First-principles data

Compound, System, Theory, Remark, Result
the aqueous cleavage of the Ge-Sn bond of Ge(OH)3-SnH3 (a cluster model of GeSn) by water, "3 further explicit waters, in pure water, associative path", PBE0-D3(BJ)/SMD//B3LYP-D4, "this method missed its lab check; in ωB97M-V/SMD it lies below a neighboring minimum, so is no barrier from that side", free energy of TS1 with respect to the isolated reactants at 25 °C (Ge–O formation with 2 H transfers) 80.9 kJ mol⁻¹
the aqueous cleavage of the Si-Ge bond of SiHF2-GeH3 (a cluster model of SiGe) by HF, "3 further explicit waters, etchant at 1 mol/L, associative path", r2SCAN-D4/SMD//B3LYP-D4, "this method missed its lab check; in ωB97M-V/SMD it lies below a neighboring minimum, so is no barrier from that side", free energy of TS1 (Si–F formation with H transfer) relative to the isolated reactants at 25 °C 24.0 kJ mol⁻¹
Ga–N bond cleavage in Ga(OH)2(H2O)-NHGa(OH)2(H2O) (a cluster model of GaN) by Cl⁻ in aqueous solution, "plus 3 explicit H2O, etchant conc. 1 M, route beginning with attachment of the incoming group to the metal", LC-ωPBE-D3(BJ)/SMD//B3LYP-D4, "this method missed its lab check; in ωB97M-V/SMD it lies below a neighboring minimum, so is no barrier from that side; includes the metal's uptake of water; the metal may hold too few waters; forms with a further bridge, which can be much lower, were left out", free energy of TS1 (Ga–Cl formation with H transfer) relative to the isolated reactants at 25 °C 2.0 kJ mol⁻¹
the aqueous cleavage of the Si-H bond of Si(GeH3)(SiH3)2-H (a cluster model of SiGe) by water, "3 further explicit waters, in pure water, associative path", ωB97M-V/C-PCM//B3LYP-D4, "this method missed its lab check; in ωB97M-V/SMD it lies below a neighboring minimum, so is no barrier from that side", free energy of TS1 with respect to the isolated reactants at 25 °C (Si–O formation with 2 H transfers) 117.4 kJ mol⁻¹
"Si–Si bond-breaking reaction of NH4⁺/F⁻ with Si(SiH3)F2-SiH3, a cluster model for silicon, in water", "1 M pre-complexed etchant, +3 explicit H2O, associative route", LC-ωPBE-D3(BJ)/SMD//B3LYP-D4, "this method missed its lab check; no saddle was found, so a constrained structure stands in for it", "G_rel of the 1st TS (forming Si–F bond, 25 °C, zero at separated reactants) 26.9 kJ mol⁻¹"
the aqueous cleavage of the Si-F bond of Si(SiH3)3-F (a cluster model of silicon after a halogen's etch) by H3PO4, "3 further explicit waters, etchant at 1 mol/L, associative path", ωB97M-V/C-PCM//B3LYP-D4, "this method missed its lab check; in ωB97M-V/SMD it lies below a neighboring minimum, so is no barrier from that side", free energy of TS1 (Si–O formation with H transfer) relative to the isolated reactants at 25 °C 43.2 kJ mol⁻¹
aqueous cleavage of the Si-O bond of Si(OSi(OH)3)F2-OSi(OH)3 (a cluster model of SiO2) by H3PO4, "with 3 extra explicit water molecules and 1 M etchant, via an associative route", r2SCAN-D4/SMD//B3LYP-D4, "this method missed its lab check; in ωB97M-V/SMD it lies below a neighboring minimum, so is no barrier from that side", "G_rel of the 1st TS (forming Si–O bond, 25 °C, zero at separated reactants) 12.7 kJ mol⁻¹"
oxidation of the Ga–P bond in the GaP cluster model Ga(OH)2(H2O)-PH2 by Cl2 in aqueous solution, "reactants plus 3 explicit H2O, etchant conc. 1 M, multistep oxidative route", PBE0-D3(BJ)/SMD//B3LYP-D4, "this method missed its lab check; no saddle was found, so a constrained structure stands in for it; includes the metal's uptake of water; the metal may hold too few waters", "Gibbs energy of the first transition state relative to the separated reactants (P-Cl forms and Cl-Cl breaks, 25 °C) 2.3 kJ/mol; G(TS2) − ΣG(isolated reactants) for the P–Cl bond-forming step at 25 °C -206.9 kJ mol⁻¹"
Si–O scission in SiH3-OH by HF(aq), "with 3 extra explicit water molecules and 1 M etchant, via an associative route", ωB97M-V/C-PCM//B3LYP-D4, "this method missed its lab check; in ωB97M-V/SMD it lies below a neighboring minimum, so is no barrier from that side", free energy of TS1 with respect to the isolated reactants at 25 °C (Si–F formation with 2 H transfers) 59.6 kJ mol⁻¹; Gibbs energy ΔG at 25 °C of transition state 2 (2 hydrogen transfers) referenced to infinitely separated reactants 58.4 kJ mol⁻¹
aqueous cleavage of the Si-O bond of Si(OSiH3)2(OH)-OSiH3 (a cluster model of SiO2) by water (helped by NH4⁺), "with 3 extra explicit water molecules and 1 M etchant, via an associative route", ωB97M-V/SMD//B3LYP-D4, "this method missed its lab check; in ωB97M-V/SMD it lies below a neighboring minimum, so is no barrier from that side", "free energy of TS1 with respect to the isolated reactants at 25 °C (Si–O formation with 2 H transfers) 87.4 kJ mol⁻¹; Gibbs free energy of the second transition state (H transfer) relative to the separated reactants at 25 °C 80.9 kJ mol⁻¹; G(TS3, Si-O breaking) − ΣG(isolated reactants) at 25 °C 77.0 kJ mol⁻¹"
wet chemical oxidation of the Si-Si bond of Si(OH)2F-SiH3 (Si cluster model) with aqueous H2O2, "reactants plus 3 explicit H2O, etchant conc. 1 M, multistep oxidative route", ωB97M-V/SMD//B3LYP-D4, "this method missed its lab check; in ωB97M-V/SMD it lies below a neighboring minimum, so is no barrier from that side", free energy of TS1 (Si–O formation with H transfer) relative to the isolated reactants at 25 °C 46.4 kJ mol⁻¹
aqueous cleavage of the Si-O bond of Si(CH(CH3)2)(OH)2-OSiH3 (a cluster model of a low-k film or a silane's monolayer) by acid hydrolysis with H3O⁺, "with 3 extra explicit water molecules and 1 M etchant, via an associative route", ωB97M-V/SMD//B3LYP-D4, "this method missed its lab check; in ωB97M-V/SMD it lies below a neighboring minimum, so is no barrier from that side; probably too high, as the hydronium must stay beside the bond", "free energy of TS1 with respect to the isolated reactants at 25 °C (Si–O formation with 2 H transfers) 94.0 kJ mol⁻¹; relative Gibbs energy of TS2 (Si-O cleavage and H transfer, 25 °C, separated reactants = 0) 91.2 kJ mol⁻¹"